formula	symmetry	functional	result
C3H10Cl5Hg2N	P-1	r²SCAN+rVV10	nearest neighbours (N–H) 1.03 Å; nearest neighbours (H–C) 1.09 Å; nearest neighbours (Hg–Cl) 2.34 Å
SrCuSn3	Cmcm, No. 63	r2SCAN meta-GGA	states at Fermi level with spin-orbit coupling 0.32 per eV per atom
Ca3Sc2Ge3O12	Ia-3d, No. 230	r2SCAN meta-GGA	electron effective mass 0.48 m_e
Pd2AuSb	Fm-3m	r2SCAN meta-GGA	wavelength (dip in reflectance) 700 nm; reflectance (dip in reflectance) 47 %
C14H14MnN4O4	Iba2, No. 45	r²SCAN+rVV10	electron mass (along b) 3.5 m_e; electron mass (along a) 5.8 m_e; electron mass (along c) 11 m_e
La5Sc4	I4/mmm	r2SCAN meta-GGA	formation energy 0.08 eV/atom
VSe2	R-3m, No. 166	r²SCAN+rVV10	wavelength (dip in reflectance) 460 nm; reflectance (dip in reflectance) 30 %
BaIr2F12	P-1, No. 2	r²SCAN+rVV10	mean Bader basin volume (Ba) 22.6 Å³; mean Bader basin volume (Ir) 10.7 Å³; mean Bader basin volume (F) 13.3 Å³
Ti5CrFe4	P4/mmm	r2SCAN meta-GGA	volume 13.0 Å³/atom
Li2(OH)At	Pnma, No. 62	r2SCAN meta-GGA	hole mass (along c) 2.2 m_e; hole mass (along a) 2.8 m_e; hole mass (along b) 3.1 m_e
YInSn2Br8	P2/m	r²SCAN+rVV10	field gradient Vzz (Sn) -4.14 ×10²¹ V/m²; field gradient's asymmetry (Sn) 0.30
Nb2PtSn	P4/mmm, No. 123	r2SCAN meta-GGA	permittivity at 633 nm (ε1) -4.1; permittivity at 633 nm (ε2) 19
LaMg6Cu2	P4/mmm, No. 123	r2SCAN meta-GGA	elastic constant (C11) 55.7 GPa; elastic constant (C12) 46.4 GPa; elastic constant (C13) 44.4 GPa; elastic constant (C33) 58.5 GPa; elastic constant (C44) 37.4 GPa; elastic constant (C66) 37.0 GPa
(O2)Zn2F6	P2/c, No. 13	r²SCAN+rVV10	formation energy -1.52 eV/atom
Tl2AgCuF8	P-1	r²SCAN+U	volume 14.3 Å³/atom
Am3Bi	P63/mmc, No. 194	r²SCAN+rVV10	nearest neighbours (Am–Am) 3.40 Å; nearest neighbours (Am–Bi) 3.45 Å
Zr4NiBi2	I4/mcm, No. 140	r2SCAN meta-GGA	shear modulus 41.8 GPa; Young's modulus 108 GPa; Poisson ratio 0.29; density 8.64 g/cm³; hydrostatic bulk modulus 84.9 GPa; universal anisotropy index 0.13
HfTiS4	P2/m	r²SCAN+rVV10	hole mass (along c) 0.28 m_e; hole mass (along a) 2.0 m_e; hole mass (along b) 2.0 m_e
demicheleite-(Br) (BiSBr)	-	r²SCAN shifted to the HSE06 gap with spin–orbit coupling	calculated onset above band gap 0.14 eV; onset of direct absorption at 10 per μm 2.61 eV; direct absorption at 589 nm 0.00 per μm; efficiency of an ideal solar cell 0.5 μm thick by direct absorption 17.0 %
Sr3Ni2Ga9	Immm, No. 71	r2SCAN meta-GGA	states at the Fermi level 0.42 per eV per atom
Mg2TaMoO6	P21/m	r²SCAN+U shifted to the HSE06 gap	refractive index at long wavelengths 2.19; electronic permittivity 4.78; refractive index at 589 nm 2.30; birefringence at long wavelengths 0.122; birefringence at 589 nm 0.191; onset of direct absorption at 1 per μm 2.83 eV
NiAu3	P4/mmm, No. 123	r2SCAN meta-GGA	reflectance (450 nm) 57 %; reflectance (550 nm) 63 %; reflectance (633 nm) 67 %; reflectance (650 nm) 68 %
TbCr2Si2	I4/mmm	r2SCAN meta-GGA	mean Bader charge (Tb) 1.55 e; mean Bader charge (Cr) 0.44 e; mean Bader charge (Si) -1.22 e
Cs2MgCrS4	Fddd	r²SCAN+rVV10 shifted to the HSE06 gap	calculated onset above band gap 0.09 eV; onset of direct absorption at 10 per μm 2.65 eV; direct absorption at 589 nm 0.00 per μm; efficiency of an ideal solar cell 0.5 μm thick by direct absorption 12.9 %